Calculated properties

Formula & Space group & Functional & VRH shear modulus G [GPa] & Hill-averaged Young's modulus [GPa] & Poisson's ratio (Hill) & Empirical-model Hv [GPa] \\
\hline
GaAl2As3 & No. 6 & DFT (PBEsol) & 40.08 & 101.4 & 0.265 & 6.053 \\